Simulation summary

CuP₂Si (I-42d), (100) facet; r²SCAN; E_surf 0.9 J/m^2
LiO₆SbSnZn (Pnn2); r2SCAN+rVV10; density 6.08 g cm⁻³; formation energy with respect to competing phases 14 meV atom⁻¹; cohesive energy 4.53 eV/atom
Cu₃La (R-3m), (10-14) facet; r2SCAN+rVV10; E_surf 1.3 J/m^2
As₉Bi₇O₂₃ (P1); r2SCAN+rVV10; density 6.96 g cm⁻³; cohesive energy 4.18 eV/atom
half-Heusler IrMnSn; r²SCAN; shear elastic modulus 46 GPa; tensile modulus 124 GPa
B₂V (C2/m); r²SCAN; heat of formation -0.7 eV/atom [experiment: B2V (P6/mmm): formation enthalpy -203.67 kJ/mol (298 K)]
Ag₇Al₁₆BiCu₈S₃₂ (Cmm2); r²SCAN; calculated energy gap 0.9 eV
Cu₂KPS₄ (Pbcm), spin-unpolarized; r²SCAN; calculated energy gap 1.7 eV
MoIrPt2 (I4/mmm); r²SCAN; incompressibility 305 GPa
O₁₅S₂Te₃ (P-1); r2SCAN+D4; shear elastic modulus 34 GPa; tensile modulus 82 GPa
BeCo₃Ge₃Ni₂ (P6₃/mcm), (10-10) facet; PET-MAD, on structures that it relaxed and DFT didn't (remark: on (10−10), next to Co and Ni); co-adsorption energy of neighbouring H₂ fragments from a machine-learning interatomic potential at its own optimised geometries -0.05 eV
C₂HfISc₂ (P6₃/mmc); r²SCAN; density 7.05 g cm⁻³; formation energy with respect to competing phases 39 meV atom⁻¹; cohesive energy 6.09 eV/atom; total DOS at the Fermi energy 0.25 per eV per atom